Computed values

B2GP-PLYP-D3(BJ)//ωB97X-D3(BJ) predicts that the gas-phase DEA channel TiCl(OH)₂ + e⁻ → TiCl(OH) + OH⁻ (remark: not checked against measurements) has a thermodynamic threshold energy at 0 K of 3.29 eV. a collision-limit estimate on CCSD(T)//PBE0-D3(BJ) gives the gas-phase reaction [Nb(OH)5]2 → 2 Nb(OH)5 (remark: not checked against measurements) a log10 of the upper-bound first-order rate constant (s⁻¹) in the high-pressure limit at 200 °C of 4.9, a log10 of the upper-bound first-order rate constant (s⁻¹) in the high-pressure limit at 300 °C of 7.8 and a log10 of the upper-bound first-order rate constant (s⁻¹) in the high-pressure limit at 400 °C of 9.8. PBEsol gives a perovskite superlattice with SrTiO₃ and CaZrO₃ layered parallel to the (111) plane (alternating 1 and 1 cation planes, zero stress, space group Pc) (remark: not checked against measurements) a lowest zone-center optical phonon frequency of the 40-atom cell without LO-TO splitting of 81 cm^-1 and a highest zone-centre optical phonon frequency in the 40-atom cell without LO-TO splitting of 786 cm^-1. transition-state theory on optB88-vdW//r2SCAN+rVV10 gives the reaction Hf(OtBu)4 → C16H35HfO4* + H* (by C-H scission; Hf(OtBu)4 = tetrakis(tert-butoxo)hafnium) at a full inhibitor layer of 3-hexyne (bound by hexyne → C6H9* + ½ H2; 3.4 per nm²), less one molecule per cell, on bare W(110) (1.48 nm² cell, gas at 10 Pa) (remark: not checked against measurements; an unconfirmed saddle; with estimated vibrations) a log kb (base 10, backward reaction, s⁻¹) at 250 °C of 3.7 and a log10 of the reaction probability at 250 °C of -9.2. ωB97M-V//ωB97X-D3(BJ) predicts that ion-pair production in the gas phase (e + VO(OH)₃ → V(OH)₃⁺ + O⁻ + e) (remark: not checked against measurements; unsure, as CCSD(T) disagrees) has a thermodynamic threshold energy at 0 K of 11.94 eV. r2SCAN+rVV10 gives a free-standing (010) film of 4 cation layers cut from polar orthorhombic (Pca21) ZrO2 (polar axis c, in-plane lattice relaxed, with areas as cut, bare) (remark: not checked against measurements; the k-mesh can miss a band edge) an E_vac − E_CBM(bulk) averaged over both faces of 3.42 eV. r2SCAN+rVV10 predicts that the reaction [C4H9O3P]H* + RuCp2 → [C4H9O3P]Ru(C5H5)* + CpH (RuCp2 = bis(cyclopentadienyl)ruthenium) at a full inhibitor layer of butylphosphonic acid (bound by BuPO3H2 + OH* → PC4H10O3* + H2O; 3.4 per nm²) on amorphous SiO₂ with 4.1 OH/nm² (simulation cell cross-section 1.45 nm²) (remark: not checked against measurements; one patch of a glass that a learned potential made; the slab has a lower form) has an ETS relative to the separated reactants of 1.81 eV, a barrier height measured from the adsorbed state of 2.62 eV, a reaction energy before product desorption, relative to the separated reactants of 0.60 eV and a net reaction energy with reactants and products at infinite separation of 1.66 eV. ωB97M-V/SMD//B3LYP-D4 with no outer waters gives the hydrated C₆H₁₀N₃O₂⁺ ion in solution (singlet, protonated at amine N and ring N ×2; ligand, in any protonation state: L-histidinate) a HOMO level of -9.756 eV, a LUMO energy (may be a diffuse state) of 0.871 eV, a solvation free energy (continuum model) of -395.0 kJ mol⁻¹ and a dipole moment (origin at the center of mass) of 17.59 D. r2SCAN+rVV10 predicts that a surface Ni atom (bonded to 6 Al and 4 Ni, and to C of the adsorbate; 0.1 Å below the adsorbate-free surface's top heavy atom; one of 2 alike) beside reacted InMe3 (split into C2H6In (on Al and Ni) and CH3 (on Al and Ni)) on clean NiAl(110) surface (adsorbed at a surface density of 1.08 × 10¹⁴ per cm²) (remark: other products may be lower) has a min. Ni-Al bond distance of 2.42 angstrom, a maximum Ni–Al bond length of 2.54 angstrom, a shortest Ni–Ni bond length of 2.70 angstrom, a maximum bond distance r_max(Ni–Ni) of 2.95 angstrom and a Ni–C(ads) bond length of 2.24 angstrom. B2GP-PLYP-D3(BJ)//ωB97X-D3(BJ) gives gaseous NbI⁻ (sextet, anion of: niobium monoiodide) (remark: a ground state's spin is unsure) an Eel(quartet) − Eel(sextet) of 0.15 eV. ωB97M-V//ωB97X-D3(BJ) gives the dipolar dissociation (DD) channel e⁻ + NiO(OH) → [OH]⁻ + [NiO]⁺ + e⁻ (gas phase) (remark: not checked against measurements) a thermodynamic threshold energy at 0 K of 10.86 eV. r2SCAN ΔSCF on HSE06 geometries gives a Si atom (bonded to 1 O at 1.65 Å, 1 Br at 2.24 Å and 2 Si at 2.29 to 2.31 Å; bonded to the added Br; 0.8 Å into the Si from the Si/SiO2 interface at the channel's upper face) at a Si dangling bond (backed by two Si and one O) with added Br (charge 0; 0.2 Å into the Si from the Si/SiO2 interface at the channel's upper face) in a stack of HfO₂ on Si(001) with an interfacial SiO₂ layer (remark: atoms' shifts narrowly missed their lab check; one small model of the interface; the frozen core made Si's shifts 12% too large in test molecules) a defect-induced shift in the Si 2p binding energy of the same atom of 0.61 eV.